{"compound": "trigonal BaSrMg2P2H2", "space_group": "P3m1", "system": "1/1 SL", "method": "GGA-PBEsol", "mh* (harmonic average over directions) [m₀]": 0.470, "Hill shear modulus [GPa]": 29.98, "Hill-averaged Young's modulus [GPa]": 73.70, "elastic stiffness coefficient c11 [GPa]": 113.7, "elastic stiffness coefficient c12 [GPa]": 54.17, "elastic stiffness coefficient c13 [GPa]": 27.11}
{"compound": "tetragonal Zr2PdPtCu2In2", "space_group": "P-4m2", "system": "1/1 SL", "method": "MACE-MPA-0 (machine-learned potential)", "volume per atom [Å³ per atom]": 17.7}
{"compound": "monoclinic Cu2C2N2SeS", "space_group": "Pc", "system": "2/2 SL", "method": "GGA-PBEsol", "remark": "doubtful", "CBM effective mass [m₀]": 0.54}
{"compound": "trigonal CaMg2S3", "space_group": "P-3m1", "method": "HSE", "mh* (harmonic average over directions) [m₀]": 0.507}
{"compound": "monoclinic Mo3WTe4Se4", "space_group": "Pm", "method": "r2SCAN+rVV10", "remark": "doubtful: it includes the strain energy of another functional's geometry", "ΔHf [eV per atom]": -0.46}
{"compound": "cubic KFeO3", "space_group": "Pm-3m", "method": "GGA-PBEsol", "ΔHf [eV per atom]": -1.19}
{"compound": "Li2Au2SeS", "space_group": "Amm2", "system": "1 + 1 superlattice", "method": "HSE", "volume per atom [Å³ per atom]": 24.0}
{"compound": "Te2As2S", "system": "sheet, two monolayers in the same orientation, tellurium above arsenic", "method": "HSE06+D3", "valence band maximum below the vacuum level [eV]": 5.07}